Computed values

Formula  Symmetry  System  Theory  Result
trigonal ordered WS1.5Se0.5  P-3m1, No. 164  -  PBE+D3(BJ)  a 3.183 Å; lattice constant c 24.61 Å
monoclinic Al5InP3As3  Cm, No. 8  silicon incorporated on the arsenic sublattice (Si_As) (site 2 of 2), 16.7% Si doping  DFT-PBEsol  a 6.873 Å; b 11.88 Å; lattice constant c 6.968 Å; average distance from the impurity site to the 4 nearest atoms 2.451 Å; lattice volume change on a per-atom basis -0.073 %
2H-aluminium nitride  -  tin incorporated on the aluminum sublattice (Sn_Al), substitution level 1/18  DFT-PBEsol  a 3.137 Å; lattice constant c 5.061 Å; average distance from the impurity site to the 4 nearest atoms 2.153 Å; lattice volume change on a per-atom basis 3.091 %
rhombohedral ordered Cd0.2Zn0.8S0.8Te0.2  R3m, No. 160  -  DFT-PBE  a 4.019 Å; lattice constant c 49.56 Å; crystallographic density Dx 4.525 g/cc; avg. NN distance rNN 2.407 Å; shortest nearest-neighbor distance 2.342 Å